Simulation summary

Within GGA-PBE, Hf2SnSiO8 (Pc) (2 + 2 superlattice) is found to have a volume of 11 Å³ per atom.
Within MACE-MPA-0 (machine-learned potential), CaAl2PbSi (P3m1) is found to have a volume of 24 Å³ per atom.